SnBr₂ (P4₂/mnm); PET-OMAD-S (machine-learned potential); volume per atom: 35.4 Å³ per atom